DFT results

* hydroxylated wurtzite ZnO(0001) with a bridging OH density of 5.6 × 10¹⁴ cm⁻², C atom (bonded to 3 H and N; C-N 1.46 Å; one of 4 alike) of intact adsorbed Hf(NMe2)4, adsorbate coverage of 0.92 per nm²: HSE06 ΔSCF on r2SCAN+rVV10 geometries (remark: not checked against measurements; the slab has an unscreened polarization field; a bond of the surface opens) C 1s binding-energy shift relative to gas-phase Hf(NMe2)4 (C bonded to 3 H and N), averaged over 8 atoms of this kind -2.39 eV